{"compound": "Cu2CdSiSSe3", "space_group": "Cm", "method": "DFT-HSE06", "shortest distance from Cd to its first shell of neighbours [Å]": 2.587, "longest distance from Cd to its first shell of neighbours [Å]": 2.670}
{"compound": "CdN₆", "space_group": "C2, no. 5", "system": "at p = 15 GPa", "method": "DFT-r2SCAN", "remark": "doubtful: two programs disagree under PBEsol", "shortest distance from Cd to its first shell of neighbours [Å]": 2.173, "longest distance from Cd to its first shell of neighbours [Å]": 2.598}